Calculated properties

amorphous Si3N4 slab terminated by F (4.3 per nm²) and NH (4.3 per nm²), reaction N-H* + Ru(tmm)(CO)3 → N-Ru(CO)3(tmm·H)* (Ru(tmm)(CO)3 = tricarbonyl(trimethylenemethane)ruthenium), 1.16 nm² periodic slab, gas held at 10 Pa
functional: transition-state theory on HSE06-D3(BJ)//r2SCAN+rVV10
remark: r2SCAN+rVV10 missed its lab check on sticking probabilities; its edge-sharing tetrahedra may be unusually reactive; one patch of a glass that a learned potential made; the product can fall back, so it assumes a further step that takes 1 s; the saddle may be that of another motion; the slab has a lower form
log10 of the net rate per site in s⁻¹ at 150 °C, for this reaction in the absence of competing ones: -10.4
log10 of the net rate per site in s⁻¹ at 250 °C, for this reaction in the absence of competing ones: -10.3
log10 of the net rate per site in s⁻¹ at 350 °C, for this reaction in the absence of competing ones: -10.8
log10 of the net rate per site in s⁻¹ at 450 °C, for this reaction in the absence of competing ones: -11.2

EtCOOH adsorbed on bare α-Al2O3(0001), 0.73 intact molecules per nm²
functional: r2SCAN+rVV10
remark: at best metastable, as a reacted form is lower in r2SCAN+rVV10
adsorption energy (negative if bound): -1.77 eV

4H-SiC, carbon–oxygen complex (C_i–O_i), 4H polytype, charge 0, C1 symmetry, local vibrational mode: the 3rd highest of 6, shared by the defect's C and O
functional: PBEsol at r2SCAN's lattice
harmonic wavenumber: 1012 cm^-1

orthorhombic Pca2_1 HfO2 with La and Gd on 6.25% and 6.25% of the cation sites and compensating V_O on 3.12% of the O sites, σ = 0, Hf28La2Gd2O62 SQS (one configuration), lowest path found for P reversal of 32 f.u., no constraint on the path
functional: DFT (r2SCAN)
remark: not checked against measurements
energy barrier for polarization reversal: 15.9 meV per formula unit

slab model of the orthorhombic Pbcn Hf0.5Zr0.5O2 (001) surface (free-standing, 2 cation layers), indices based on a 5.0 × 5.7 × 5.2 Å unit cell, layered Hf/Zr ordering, bare surfaces
functional: r2SCAN+rVV10
remark: not checked against measurements; the film left that phase as it relaxed, and what it became depends on the search
⟨q_Bader⟩ of cations in cation layer 1 (surface layer = 1, average of both faces): 2.60 e

low-density non-crystalline InGaZnO4 (mass density 5.53 g/cm³), Ga atom (neighbours O at 1.82, 1.83 and 1.85 Å; H at 1.63 Å; nearest metal Zn at 3.10 Å; 1.63 Å from the defect) at an O vacancy holding one H (charge +1; as H on metal; the missing O was bonded to 1 Ga and 2 Zn; nearest metals Zn at 2.1 Å, Ga at 2.2 Å, Zn at 2.5 Å, Zn at 3.3 Å and Ga at 3.8 Å)
functional: DFT (r2SCAN)
remark: such values missed their lab check; a learned potential made the glass; includes a lasting rearrangement of the glass
NQCC C_Q for Ga-71: 9.2 MHz
EFG asymmetry parameter η: 0.76

+2 charge state of a peroxide created by self-trapping of holes in a-In-Zn-O (In-to-Zn ratio of 1 to 1), charge +2, as a peroxide ion, with O bonded to In at 2.15 Å, In at 2.36 Å, and O bonded to Zn at 1.92 Å, Zn at 2.06 Å
functional: DFT (r2SCAN)
remark: a learned potential made the glass
r(O–O): 1.495 Å
harmonic frequency of the defect's highest localized mode with the host clamped: 853 cm^-1
average net Bader charge on that O: -0.69 e

wurtzite GaN, fluorine–hydrogen complex (F_i–H_i), charge +1, spin 1/2, about C1 symmetry, nucleus: N with 1 H at 1.02 Å and 2 Ga at 1.89 to 1.90 Å, with the most spin
functional: PBEsol on HSE06 geometries
remark: a lower, rearranged state exists
a_iso(¹⁴N): 24.6 MHz
dipolar hyperfine coupling T of ¹⁴N (A∥ = A_iso + 2T): 35.6 MHz
C_Q(¹⁴N): 2.27 MHz
spin-up minus spin-down electron count in the atom's Voronoi cell: 0.636 electrons

tetragonal (P42/nmc) Hf0.5Zr0.5O2:Fe with Fe at a cation-site fraction of 6.25% and compensating V_O at an O-site fraction of 1.56%, fully relaxed, single Hf15Zr15Fe2O63 SQS
functional: r2SCAN+rVV10
mean atomic charge of Fe from Bader analysis: 1.84 e
mean atomic charge of Hf from Bader analysis: 2.73 e
mean atomic charge of Zr from Bader analysis: 2.70 e
mean atomic charge of O from Bader analysis: -1.35 e

Ni(111) with adsorbed CH2CHOH
functional: detailed balance with unit sticking on r2SCAN+rVV10//rev-vdW-DF2
remark: the same calculation in rev-vdW-DF2 missed its lab check on binding energies
log10 of the rate constant for desorption in s⁻¹ at 200 °C: 4.2
log10 of the rate constant for desorption in s⁻¹ at 300 °C: 6.4
log10 of the rate constant for desorption in s⁻¹ at 400 °C: 8.0

bare anatase TiO2(101), ordered monolayer of the carboxylic acid C11H5F17O2 (R-COOH → RCOO* + H*, R = 1H,1H,2H,2H-perfluorodecyl, H* on a surface anion), 2.58 molecules per nm², 1 per cell
functional: optB88-vdW on rev-vdW-DF2 geometries
remark: not checked against measurements
grafting energy per molecule from the vapour onto the ungrafted surface (favourable when negative): -2.61 eV

zinc-blende InP, rhenium-for-indium substitution, 1 × 10²⁰ neutral defects per cubic centimeter
functional: PBEsol (partly with r2SCAN force constants) + T-matrix and Boltzmann transport
remark: the same calculation in r2SCAN missed its lab check; from a small supercell, whose images affect the defect strongly
drop in κ_lat at T = 300 K: 47 %
Δ(1/κ) at 300 K: 17 m K/kW

amorphous mixed oxide of indium, gallium and zinc in the atomic proportions 4:2:3, O atom (bonded to 2 In and 2 Zn; 2.68 Å from the defect) at an O vacancy (charge +2; the missing O was bonded to 2 In, 1 Ga and 1 Zn; nearest metals In at 2.0 Å, Zn at 2.3 Å, Ga at 2.3 Å, In at 2.7 Å and In at 3.4 Å)
functional: HSE06 on r2SCAN geometries
remark: such values missed their lab check; a learned potential made the glass; the structure isn't a minimum in HSE06
nuclear quadrupole coupling constant C_Q of ¹⁷O: 3.21 MHz

monoclinic ZrO2 (P21/c), fluorine interstitial, spin-polarized, total moment 1 μB at charge state 0 and 0 μB at charge state -1, not the lowest-energy structure but a metastable one at charge state -1
functional: r2SCAN + one-dimensional multiphonon theory with HSE06 coupling
remark: from an extrapolated curve; such values missed their lab check badly, and real capture can be far faster
direct multiphonon-emission cross section for conduction-band electron capture at 300 K, q = 0: 1.4e-19 cm²

gas-phase reaction SeCl(SMe) → SeCl + SMe
functional: r2SCAN-D4//PBE0-D3(BJ)
remark: not checked against measurements
bond dissociation energy at 298 K (as an enthalpy): 240.6 kJ/mol

amorphous HfO2 with 6.7 OH per nm², reaction O-H* + HfCp2Me2 → O-Hf(C5H5)Me2* + CpH (HfCp2Me2 = bis(cyclopentadienyl)dimethylhafnium) at a full inhibitor layer of bis(dimethylamino)dimethylsilane (bound by SiMe2(NMe2)2 + H* → SiC4H12N* + C2H7N; 1.7 per nm²), less one molecule per cell,, 1.19 nm² cell, gas at 10 Pa
functional: transition-state theory on rev-vdW-DF2//r2SCAN+rVV10
remark: not checked against measurements; from a constrained structure, not a true saddle; includes a rearrangement of the surface; one patch of a glass that a learned potential made; with estimated vibrations
log10 of the net rate per site in s⁻¹ at 150 °C, for this reaction in the absence of competing ones: -13.8
log10 of the net rate per site in s⁻¹ at 250 °C, for this reaction in the absence of competing ones: -11.7
log10 of the net rate per site in s⁻¹ at 350 °C, for this reaction in the absence of competing ones: -10.2

gaseous Te(SiMe3)2, name: bis(trimethylsilyl)tellurium
functional: B2GP-PLYP-D3(BJ)//ωB97X-D3(BJ)
remark: not checked against measurements; the ion is at best metastable
EA_ad: -0.41 eV
first VDE of the corresponding monoanion: 1.32 eV

elementary step Si2H6_ad → 2 SiH3_ad on Si-terminated TaSi2(10-12)
functional: r2SCAN+rVV10//rev-vdW-DF2
remark: not checked against measurements; an adsorbate has partly split
reaction energy for separately adsorbed reactants and products: -0.48 eV

reaction [Ga(C2H4NO2)(H2O)4]²⁺ ⇌ [Ga(C2H4NO2)(OH)(H2O)3]⁺ + H⁺ in aqueous solution, ligand, in any protonation state: glycinate
functional: r2SCAN-D4/SMD//B3LYP-D4 with no outer waters and a literature proton hydration energy
remark: the same calculation in ωB97M-V/SMD missed its lab check; the method's mean absolute error on like measurements is 4.0 log units
pKa (25 °C): -1.5

tetragonal VAl3(211) (I4/mmm), outer planes as cut: Al/Al/Al/V at depths of 0.0/0.4/0.8/1.2 Å, axes: 3.8 × 3.8 × 8.3 Å
functional: RPBE//rev-vdW-DF2
remark: not checked against measurements
surface energy σ (at mid-range chemical potentials): 1.56 J/m2

Ge filling a single Ni vacancy 3.8 Å beneath the δ-Ni2Si(100) surface with Ni termination, unit cell with b < a < c, Ge leaves the site during geometry optimization
functional: rev-vdW-DF2
remark: a host atom moved far off its site
height of the germanium atom over the uppermost atoms of the pristine surface: -1.75 Å
off-centre displacement of the germanium atom: 2.05 Å
nearest-neighbor Ge–Ni distance: 2.31 Å
nearest-neighbor Ge–Si distance: 2.49 Å
net Bader charge of Ge: 0.15 e
Δr_max (host atoms): 1.35 Å

amorphous mixed oxide of indium, gallium and zinc in the atomic proportions 2:2:1, O atom (neighbours Ga at 1.87 Å (which has 4 O), Ga at 1.87 Å (5 O), Ga at 1.90 Å (5 O)), pristine, quenched model 2
functional: r2SCAN ΔSCF
remark: not checked against measurements; a learned potential made the glass
oxygen 1s core-level binding energy minus its mean value in the film without defects: 0.91 eV

MoN (Pnma), Ni migration by the vacancy mechanism, on Mo's site, paired with a vacancy of Mo, axes b < c < a
functional: DFT (r2SCAN)
remark: not checked against measurements; the perfect host can distort, which makes this less sure; activation energies built on it missed their lab check
energy barrier for migration parallel to [010]: 2.33 eV
upper bound on the migration barrier for three-dimensional diffusion: 2.67 eV
energy of the highest solute–vacancy exchange transition state above the lowest-energy solute–vacancy pair: 0.86 eV

O vacancy occupied by two H in amorphous In-Ga-Zn oxide with In:Ga:Zn = 2:1:1
functional: HSE06 (relaxed in HSE06)
remark: a learned potential made the glass; not checked against measurements; a larger cell would probably lower r2SCAN's barrier at some sites
site-to-site spread (1σ) in the lowest elementary-step reaction barrier from two metal-coordinated H to H2 at charge 0: 0.23 eV